Computed values

PBEsol predicts that RuCuAl4 [I422] (remark: without LO-TO splitting) has a highest optical phonon frequency at Γ of 367 cm-1.
PBEsol gives hafnium tantalum carbide (HfTa2C3) [P-3m1] (remark: without LO-TO splitting) a highest optical phonon frequency at Γ of 667 cm-1.
PET-OMAD-S (machine-learned potential) predicts that MgZn2S2Se [P3m1] (remark: without LO-TO splitting) has a highest optical phonon frequency at Γ of 373 cm-1.
PBEsol predicts that mercury zinc sulfide (HgZn4S5) [R3m] (remark: without LO-TO splitting) has a highest optical phonon frequency at Γ of 341 cm-1.
MACE-MPA-0 (machine-learned potential) predicts that hafnium zirconium nitride (HfZrN2) [P-6m2] (remark: without LO-TO splitting) has a highest optical phonon frequency at Γ of 605 cm-1.
PET-OMat-S (machine-learned potential) gives HfTaNbC3 [Imm2] (remark: without LO-TO splitting) a highest optical phonon frequency at Γ of 631 cm-1.
rVV10 gives PbGeBr2I2 [P2/m] (remark: without LO-TO splitting) a highest optical phonon frequency at Γ of 150 cm-1.
MACE-MPA-0 (machine-learned potential) gives silver zinc tin oxide (Ag2ZnSnO4) [C2/m] (remark: without LO-TO splitting) a highest optical phonon frequency at Γ of 580 cm-1.
MEAM (force field) gives TiNi3Al2 intermetallic [P-3m1] (remark: without LO-TO splitting) a highest optical phonon frequency at Γ of 371 cm-1.
PET-MAD-S 1.6 (machine-learned potential) predicts that TaRu2Al intermetallic [P4/mmm] (remark: without LO-TO splitting) has a highest optical phonon frequency at Γ of 353 cm-1.
PET-OMat-S+D3(BJ) (machine-learned potential) gives Hf2SSe3 [P-3m1] (remark: without LO-TO splitting) a highest optical phonon frequency at Γ of 288 cm-1.
MEAM (force field) predicts that CoNi2 intermetallic [C2/m] (remark: without LO-TO splitting) has a highest optical phonon frequency at Γ of 305 cm-1.
PBE predicts that Au3AgIn intermetallic [P3m1] (remark: without LO-TO splitting) has a highest optical phonon frequency at Γ of 144 cm-1.
PBE predicts that WGeSi [I4mm] (remark: without LO-TO splitting) has a highest optical phonon frequency at Γ of 362 cm-1.
PET-OMat-S (machine-learned potential) gives Rh2CoNi2Al5 intermetallic [C2/m] (remark: without LO-TO splitting) a highest optical phonon frequency at Γ of 358 cm-1.
PET-OMAD-S (machine-learned potential) gives Pb5S4Se [I4/mmm] (remark: without LO-TO splitting) a highest optical phonon frequency at Γ of 201 cm-1.
PET-OMat-S (machine-learned potential) gives titanium niobium nitride (Ti2NbN3) [I4/mmm] (remark: without LO-TO splitting) a highest optical phonon frequency at Γ of 564 cm-1.
MACE-MPA-0 (machine-learned potential) predicts that CoCuAl2 intermetallic [Cmmm] (remark: without LO-TO splitting) has a highest optical phonon frequency at Γ of 377 cm-1.
MACE-MPA-0 (machine-learned potential) gives Ni3AuIn2 intermetallic [I4mm] (remark: without LO-TO splitting) a highest optical phonon frequency at Γ of 204 cm-1.
PET-OMat-S+D3(BJ) (machine-learned potential) predicts that In3Se2S [Cm] (remark: without LO-TO splitting) has a highest optical phonon frequency at Γ of 286 cm-1.
PET-OMat-S (machine-learned potential) gives GeSi3C3Sn [P3m1] (remark: without LO-TO splitting) a highest optical phonon frequency at Γ of 766 cm-1.
PBEsol gives magnesium cadmium zinc oxide (MgCdZnO3) [Imm2] (remark: without LO-TO splitting) a highest optical phonon frequency at Γ of 548 cm-1.
MACE-MPA-0 (machine-learned potential) gives calcium iron cobalt arsenide (CaFeCoAs2) [I-4m2] (remark: doubtful: it relaxed to a cell whose proportions differ from the given one's by over 8%; without LO-TO splitting) a highest optical phonon frequency at Γ of 272 cm-1.
PET-OMat-S (machine-learned potential) gives CoAuSi2 [Pmn21] (remark: without LO-TO splitting) a highest optical phonon frequency at Γ of 410 cm-1.
MACE-MPA-0 (machine-learned potential) predicts that MgCdZn2O4 [Cm] (remark: without LO-TO splitting) has a highest optical phonon frequency at Γ of 508 cm-1.
PBEsol predicts that hafnium tantalum carbide (HfTaC2) [P4/mmm] (remark: without LO-TO splitting) has a highest optical phonon frequency at Γ of 643 cm-1.
MACE-MPA-0+D3(BJ) (machine-learned potential) gives ZrTiP2Cl2 [Pm] (remark: without LO-TO splitting) a highest optical phonon frequency at Γ of 330 cm-1.
PBE gives PdNi2 intermetallic [P-3m1] (remark: without LO-TO splitting) a highest optical phonon frequency at Γ of 255 cm-1.
PET-MAD-S 1.6 (machine-learned potential) gives Ta2WMo2 [C2/m] (remark: without LO-TO splitting) a highest optical phonon frequency at Γ of 200 cm-1.
PBEsol gives SnSi2Ge3 [Imm2] (remark: without LO-TO splitting) a highest optical phonon frequency at Γ of 397 cm-1.
AM05 predicts that mercury titanium nitride (HgTiN2) [P3m1] (remark: without LO-TO splitting) has a highest optical phonon frequency at Γ of 824 cm-1.
PET-MAD-S 1.6+D3(BJ) (machine-learned potential) predicts that Cd3Zn2S3Se2 [R3m] (remark: without LO-TO splitting) has a highest optical phonon frequency at Γ of 333 cm-1.